Calculated properties

* MgZnO2 (Pmc21), Ca on Mg's site, an ordered alloy: DD-RSH-CAM distance from the Ca atom to its nearest neighbour, O (charge +1) 2.14 Å, displacement of the Ca atom from the lattice site (charge +1) 0.06 Å, distance from the Ca atom to its nearest neighbour, O (charge 0) 2.17 Å, displacement of the Ca atom from the lattice site (charge 0) 0.04 Å
* normal spinel MgAl2O4, Ca(Al) center: HSE06 distance from the Ca atom to its nearest neighbour, O (charge +1) 2.15 Å, displacement of the Ca atom from the lattice site (charge +1) 0.03 Å, distance from the Ca atom to its nearest neighbour, O (charge 0) 2.15 Å, displacement of the Ca atom from the lattice site (charge 0) 0.02 Å, distance from the Ca atom to its nearest neighbour, O (charge -1) 2.19 Å, displacement of the Ca atom from the lattice site (charge -1) 0.00 Å